Simulation summary

DFT (r2SCAN) run on amorphous InGaZnO4 (cooled at 3 K/ps), Zn atom (bonded to 4 O at 1.90 to 2.27 Å), defect-free, quenched sample 7 (remark: such values missed their lab check; a learned potential made the glass) finished: ⁶⁷Zn quadrupolar coupling constant C_Q = 42.4 MHz, asymmetry ηQ of the quadrupole coupling tensor = 0.62